Calculated properties

| Formula | Space group | System | Method | Remark | Result |
|---|---|---|---|---|---|
| otherwise H-covered 3C-SiC(001)-2×1 | - | band of the bend of SiH bonded to two C and Si (the lower in wavenumber of 2 such; one mode per cell) beside the reacting site before the step C2H2(g) → C2H2* (at the two atoms of one dimer (bare Si and bare Si)), 1.5 nm² cell | rev-vdW-DF2 | less sure, as it couples to atoms that were held | harmonic wavenumber 616 cm-1 |
| wurtzite GaN | P63mc | Mn on Ga's site next to interstitial H, charge 0, spin 5/2, about C3v symmetry, nucleus: Ga with 4 N at 1.94 to 1.99 Å, 4.46 Å from the atom with the most spin | PBEsol on HSE06 geometries | the isotropic part lacks core polarization | isotropic ⁶⁹Ga hyperfine coupling a 23.3 MHz; axial ⁶⁹Ga hyperfine coupling b (A∥ = a + 2b) 1.55 MHz |
| α-cristobalite SiO2(101) at a hydroxyl coverage of 4.9 nm⁻² (one OH per silanol Si) | - | reaction O-W(NtBu)2(NMe2)* + H2O2 → O-W(NtBu)2(OOH)* + HNMe2 (co-reactant's ligand exchange; following O-H* + W(NtBu)2(NMe2)2 → O-W(NtBu)2(NMe2)* + HNMe2; the grafted W is bonded to one O of the surface), simulation cell of area 1.63 nm² | transition-state theory on rev-vdW-DF2//r2SCAN+rVV10 | r2SCAN+rVV10 missed its lab check on barriers; the products lie above the transition state | log10 of the rate of crossing the barrier in s⁻¹ (from the gas at 1 Torr, per free site, 100 °C) 3.1; log10 of the rate of crossing the barrier in s⁻¹ (from the gas at 1 Torr, per free site, 200 °C) 2.4; log10 of the rate of crossing the barrier in s⁻¹ (from the gas at 1 Torr, per free site, 300 °C) 1.9; log10 of the rate of crossing the barrier in s⁻¹ (from the gas at 1 Torr, per free site, 400 °C) 1.6; log10 of the rate constant of crossing the barrier in s⁻¹ (from the adsorbed state, 100 °C) 5.9; log10 of the rate constant of crossing the barrier in s⁻¹ (from the adsorbed state, 200 °C) 7.1 |
| MIM structure with a monoclinic HfO2(001) dielectric and TiN(111) electrodes | - | Hf atom (bonded to 5 O at 1.97 to 2.23 Å; bonded to the added O; 2.6 Å into the monoclinic HfO2(001) from the electrode's outer plane) at interstitial O (0.9 Å outside the electrode's outer plane) in a stack | PBEsol ΔSCF on r2SCAN geometries | atoms' shifts narrowly missed their lab check; one small model of the interface; a final state screened by an electron from the metal, up to 1 eV under the poorly screened one; the oxide's binding energies are probably too high | difference of the Hf 4f binding energy from that of gaseous HfF4 (the solid's counted from the Fermi level, and the gas's from the vacuum level) -9.23 eV |